First-principles data

Task: estimate the DFT-r2SCAN result for a Zn atom (bonded to 4 O; 3.44 Å from the defect) at interstitial H (charge -1; as H on metal; nearest metals Zn at 1.7 Å, In at 2.0 Å, In at 2.8 Å, In at 3.0 Å and Zn at 3.1 Å) in amorphous oxide with a metal composition of In:Ga:Zn = 5:1:6 (remark: such values missed their lab check; a learned potential made the glass; usually not the lowest form at this charge).
Answer: ⁶⁷Zn NQCC (C_Q) 17.1 MHz and EFG asymmetry parameter η 0.48

Q: What does LAK on r2SCAN geometries give for an O atom (bonded to 2 Ga and 1 Zn at 1.84 to 1.92 Å) in amorphous oxide with a metal composition of In:Ga:Zn = 2:2:1 (defect-free quenched configuration #1) (remark: such values missed their lab check; a learned potential made the glass)?
A: The C_Q(¹⁷O) is 4.65 MHz.

Q: What does HSE06 ΔSCF on r2SCAN+rVV10 geometries give for a surface O atom (bonded to 2 Ti; level with the surface's top heavy atom; one of 9 alike) of clean anatase TiO2(001) surface (remark: the real surface's full reconstruction is left out)?
A: The O 1s CEBE (vs. vacuum, calibrated to one measured line) is 534.48 eV and the O 1s binding energy shift relative to the substrate peak is -0.65 eV.

Q: What does a collision-limit estimate on ωB97M(2)//PBE0-D3(BJ) give for the gas-phase reaction Al(NH2)(NMe2)2 → Al(NMe2)2 + NH2 (remark: not checked against measurements)?
A: The upper-limit estimate of log10(k∞ / s⁻¹) at T = 200 °C is -31.1, the upper-limit estimate of log10(k∞ / s⁻¹) at T = 300 °C is -22.5 and the upper-limit estimate of log10(k∞ / s⁻¹) at T = 400 °C is -16.5.